Simulation summary

[DFT (r2SCAN)] Ga3Cu7Ca2 (space group P2/m, monoclinic): small-sphere absorption in water over the 400–700 nm range = 30 μm²/μm³, small-sphere absorption in water over the 700–1350 nm range = 2.6 μm²/μm³
[DFT (r2SCAN)] L12 TaIr3 (space group Pm-3m): small-sphere absorption in water over the 400–700 nm range = 5.4 μm²/μm³, small-sphere absorption in water over the 700–1350 nm range = 3.7 μm²/μm³